| crystal | symmetry | method | result |
|---|---|---|---|
| Sn2Al3F17 | C2/m, no. 12 | r2SCAN | average voltage vs. Li down to 1.5 V 3.15 V; lithium storage capacity with a lower cutoff voltage of 1.5 V 334 mAh/g; volume expansion on discharge to 1.5 V vs. Li metal 34 % |
| Co3As2O8 | Cmce, no. 64 | r2SCAN+U | average voltage vs. Li down to 1.5 V 2.65 V; lithium storage capacity with a lower cutoff voltage of 1.5 V 354 mAh/g; volume expansion on discharge to 1.5 V vs. Li metal 40 %; fraction of the capacity that full reduction of Co could account for 100 % |
| AlMnF7 | C2, no. 5 | r2SCAN+U | average voltage vs. Li down to 1.5 V 3.38 V; lithium storage capacity with a lower cutoff voltage of 1.5 V 499 mAh/g; volume expansion on discharge to 1.5 V vs. Li metal 30 % |
| Sn2PO4 | C2, no. 5 | r2SCAN+rVV10 | average voltage vs. Li down to 1.5 V 2.59 V; lithium storage capacity with a lower cutoff voltage of 1.5 V 242 mAh/g; volume expansion on discharge to 1.5 V vs. Li metal 21 %; fraction of the capacity that full reduction of Sn could account for 100 % |
| BeMnF6 | Imm2 | r2SCAN | average voltage vs. Li down to 1.5 V 3.16 V; lithium storage capacity with a lower cutoff voltage of 1.5 V 602 mAh/g; volume expansion on discharge to 1.5 V vs. Li metal 19 % |
| Co2As2O7 | P-31m, no. 162 | r2SCAN+U | average voltage vs. Li down to 1.5 V 2.75 V; lithium storage capacity with a lower cutoff voltage of 1.5 V 371 mAh/g; volume expansion on discharge to 1.5 V vs. Li metal 17 %; fraction of the capacity that full reduction of Co could account for 76 % |
| CoCaTeO5 | C2/c, no. 15 | r2SCAN+U | average voltage vs. Li down to 1.5 V 1.95 V; lithium storage capacity with a lower cutoff voltage of 1.5 V 874 mAh/g; volume expansion on discharge to 1.5 V vs. Li metal 95 % |
| Sn2PO4Cl | P21, no. 4 | r2SCAN+rVV10 | average voltage vs. Li down to 1.5 V 2.52 V; lithium storage capacity with a lower cutoff voltage of 1.5 V 291 mAh/g; volume expansion on discharge to 1.5 V vs. Li metal 24 %; fraction of the capacity that full reduction of Sn could account for 100 % |